crystal & space group & case & functional & theoretical band gap E$_{g}$ [eV] & lab value \\
\hline
Al6N5Sb & P3m1 & - & DFT-r2SCAN & 0.00 & - \\
GeSi$_{5}$ & Imm2 & - & GW (G0W0 from PBEsol) & 1.00 & - \\
cubic perovskite AgNbO$_{3}$ & - & - & HSE06@PBE & 3.32 & AgNbO3 (phase not stated): band gap 2.8 eV (approximate) \\
Mg5ZnO6 & P31m & - & HSE06@PBE & 4.68 & - \\
ZrTi$_{3}$Si$_{2}$Ge$_{2}$ & Pmm2 & at 8 gigapascals & DFT-PBE & 0.00 & - \\
Li$_{4}$TeSeO$_{8}$ & Amm2 & - & DFT-PBEsol & 2.46 & - \\
rutile HfO2 & P42/mnm & - & PBE0@PBE & 6.60 & HfO2 (monoclinic, P21/c): band gap 6.0 eV (approximate) \\
alpha-Ga$_{2}$O$_{3}$ & R$\bar{3}$c & - & optB88-vdW & 2.69 & band gap 5.1 eV (α, corundum) \\
HfZrGeSiO8 & I-4 & +1.6% biaxial strain in the (001) plane, other dimensions held & DFT-PBE & 3.85 & - \\
VRe$_{2}$Sn & Ama2 & in the unit cell of VMn$_{2}$Sn & DFT-PBE & 0.00 & - \\
Ca$_{2}$BiNbO$_{6}$ & Amm2 & - & HSE06@PBE & 4.33 & - \\
V$_{2}$PBr & Amm2 & at 10 gigapascals & DFT-r2SCAN & 0.00 & - \\
β-V2N & P-31m & - & DFT-r2SCAN & 0.00 & - \\
Ba$_{2}$AuGaF$_{8}$ & P4mm & - & PBE+D3(BJ) & 0.00 & - \\
B2CTe & P3m1 & - & DFT-PBE & 0.00 & - \\
Ga$_{2}$AlInAsBi$_{3}$ & Cm & +2% [010] uniaxial strain & DFT-r2SCAN & 0.00 & - \\